r²SCAN+rVV10 with HSE06 band edges run on single-layer ZrS₂/AuAl₂(111) interface (remark: this method failed a lab check: a barrier's change between two contacts, against spectra) finished: n-type Schottky barrier height = 0.333 eV, p-type Schottky barrier height = 1.65 eV
r²SCAN+rVV10 with HSE06 band edges run on R32 Ni₃S₂(01-12) on C2/c ZrMo₂O₈(001) (remark: this method failed a lab check: a barrier's change between two metals on one substrate) finished: n-type Schottky barrier height = 0.765 eV, p-type Schottky barrier height = 3.56 eV